Bi8SiF6 (C2/c), gap: HSE06, wavelength: 193, thickness: 500 / r2SCAN with independent particles and HSE06's gap, at long wavelengths / index of refraction n(λ → ∞) at the independent-particle level 3.62 / zero-frequency birefringence at the independent-particle level 0.160
GeLi$_{2}$Pt$_{3}$ (P-3m1) / DFT (r2SCAN) / atomic volume 13.2 Å^3/atom
N$_{2}$Tc$_{3}$ (R-3m) / DFT (r2SCAN) / formation energy per atom -0.13 eV/atom
As$_{4}$BeCd (F222) / r2SCAN+rVV10 / magnetic moment 0.00 μ_B/atom
2H-LiNbSe$_{2}$ / G0W0@r2SCAN / n-type Fermi surface complexity factor N$_{v}$*K* from G0W0 5.8 / electron effective mass m* from single-shot GW along the axis of smallest mass 0.46 m₀ / m$_{e}$* (G0W0, heaviest direction) 0.66 m₀ / assured electron complexity factor (G0W0) 5.8 / assured G0W0 electron DOS effective mass 1.87 m₀
PtTl2 (I4/mcm) / DFT (r2SCAN) / theoretical density 14.80 g/cm3 / E$_{compound}$ − E$_{competing}$ phases 25 meV atom⁻¹ / cohesive energy 3.39 eV/atom / density of states at the Fermi energy 0.363 per eV per atom
Ga$_{3}$O$_{12}$Rh$_{5}$ (R3) / DFT (r2SCAN) / formation energy per atom -1.31 eV/atom
PrSi$_{2}$W$_{4}$ (Cmmm) / DFT (r2SCAN) / atomic volume 18.6 Å^3/atom
Fe$_{3}$Ge (Pm-3m) / DFT (r2SCAN) / theoretical density 8.13 g/cm3 / E$_{compound}$ − E$_{competing}$ phases -18 meV atom⁻¹ / cohesive energy 4.54 eV/atom / density of states at the Fermi energy 0.35 per eV per atom
TiNb2 (P-3m1) / linear response in r2SCAN / electron-phonon coupling constant λ 1.12
Co$_{16}$Lu$_{5}$Zr$_{3}$ (P-4m2) / DFT (r2SCAN) / maximum local moment m$_{max}$ 1.57 μ_B / saturation magnetic polarisation J$_{s}$ 0.57 T / magnitude of the spin polarisation of the Fermi-level density of states 29 % / energetic preference for ferromagnetism over the lowest-lying alternative ordering 39 meV per magnetic atom
As$_{2}$BeSi (P-4m2) / a fit to the RPA's screening (on r2SCAN's bands) / inverse screening length 1.25 Å⁻¹